DFT results

Q: What does DFT-r2SCAN give for RuW (#123)?
A: The V/N is 14.6 Å³/atom.

Q: What does rev-vdW-DF2 give for AlB5N4P2 (Cm)?
A: The V/N is 12.6 Å³/atom.

Task: estimate the PBEsol+SOC result for InTe3 (#160) (remark: doubtful: it includes the strain energy of another functional's geometry).
Answer: ΔH_f -0.02 eV/atom

Task: estimate the MEAM (force field) result for zinc blende AlN (+1.6% [111] uniaxial strain).
Answer: strain energy 2.153 meV/atom and uniaxial stress σ (positive in tension) 4.197 GPa

Task: estimate the DFT-PBE result for CaSO4 (#216) (+2% [111] uniaxial strain) (remark: doubtful).
Answer: direction-averaged hole mass m_h (harmonic mean) 3.982 mₑ

Task: estimate the DFT-PBEsol result for SrBiCuO3 (Cmcm).
Answer: direction-averaged hole mass m_h (harmonic mean) 1.295 mₑ

Q: What does DFT-PBEsol give for In3N2As (Imm2) (-1% biaxial strain in the (001) plane)?
A: The lattice parameter a is 3.696 Å, the lattice constant b is 11.25 Å, the lattice constant c is 5.423 Å, the theoretical density is 6.588 g/cm^3, the mean nearest-neighbour (NN) spacing is 2.238 Å and the d_min(As–first shell) is 2.579 Å.

Q: What does SevenNet-0+D3(BJ) (machine-learned potential) give for GaAlO3 (Cm) (-3% biaxial strain in the (001) plane)?
A: The strain energy is 17.85 meV/atom and the mean biaxial stress (tension positive) is -9.162 GPa.

Task: estimate the MACE-MPA-0 (machine-learned potential) result for SnGeSi10 (#8).
Answer: V/N 21.8 Å³/atom

Q: What does PBE+D3(BJ) give for NbPtSe4 (P2/m) (at 1 GPa)?
A: The lattice parameter a is 5.565 Å, the lattice constant b is 3.613 Å, the lattice constant c is 6.234 Å, the theoretical density is 8.002 g/cm^3, the mean nearest-neighbour (NN) spacing is 2.550 Å and the ⟨d_NN⟩ (Nb site, 6-fold coordination) is 2.593 Å.

Task: estimate the CHGNet 0.3.0 (machine-learned potential) result for Nb2Se5 (#139) (under an applied pressure of 4 GPa).
Answer: V/N 38.4 Å³/atom

Q: What does WC give for Zn3PBi (Pmm2) (+0.8% biaxial strain in the (001) plane)?
A: The DOS near E_F (about ±0.2 eV) is 0.234 states/eV per atom, the strain energy is 0.073 meV/atom and the mean biaxial stress (tension positive) is 0.223 GPa.

Q: What does MACE-MPA-0 (machine-learned potential) give for Ni7Si4 (#187) (biaxially strained by +0.5% in the (0001) plane)?
A: The strain energy is 0.788 meV/atom and the mean biaxial stress (tension positive) is 2.167 GPa.

Task: estimate the TASK result for MnPS3 (#12) (biaxially strained by +2.4% in the (001) plane).
Answer: magnetic moment per atom 0.00 μB/atom

Task: estimate the DFT-HSE06 result for ScInNP (#156).
Answer: calculated band-gap energy 1.52 eV

Q: What does PET-MAD-S 1.6 (machine-learned potential) give for GaAlB2N4 (P3m1)?
A: The ΔH_f is -0.87 eV/atom.

Task: estimate the MACE-MPA-0 (machine-learned potential) result for CoMnLi2As2 (#115) (biaxially strained by -2.4% in the (001) plane).
Answer: strain energy 8.072 meV/atom and mean biaxial stress (tension positive) -3.791 GPa

Task: estimate the DFT-PBE result for Mn2BiSbO6 (#146).
Answer: V/N 12.7 Å³/atom

Task: estimate the PET-OMat-S (machine-learned potential) result for full-Heusler AlFe2Nb (#225) (biaxially strained by +1.5% in the (001) plane).
Answer: lowest zone-center optical phonon frequency (negative if imaginary) 214.1 cm^-1

Task: estimate the DFT-PBEsol result for GaSrGeH (#156) (remark: without LO-TO splitting).
Answer: highest-frequency Γ mode without LO–TO splitting 1095 cm^-1

Q: What does PET-OMat-S (machine-learned potential) give for Ca3BaO4 (#12) (biaxially strained by -1.5% in the (010) plane)?
A: The strain energy is 3.882 meV/atom and the mean biaxial stress (tension positive) is -2.641 GPa.

Task: estimate the MACE-MPA-0 (machine-learned potential) result for Ba3HfSnO7 (I4mm).
Answer: ΔH_f -2.90 eV/atom

Task: estimate the DFT-PBE result for RuBiO3 (#160).
Answer: lattice parameter a 5.782 Å, lattice constant c 6.964 Å, theoretical density 8.845 g/cm^3 and mean nearest-neighbour (NN) spacing 2.067 Å

Task: estimate the DFT-PBEsol result for SnSiO4 (#5).
Answer: mean nearest-neighbour (NN) spacing 1.712 Å, lattice parameter a 5.306 Å, lattice constant b 9.150 Å, lattice constant c 8.971 Å and β (conventional cell) 92.97 degrees